r²SCAN+U run on Sr₂V₂O₅ (Pnma) finished: largest altermagnetic band splitting = 0.02 eV, mean altermagnetic band splitting = 0.001 eV, altermagnetic (AM) stabilisation energy ΔE = min(E_non-AM) − min(E_AM) = 0.0 meV per magnetic atom
GGA-PBEsol run on ZrNb₃Mn₄Sb₄ (P-43m) finished: calculated E_gap = 0.00 eV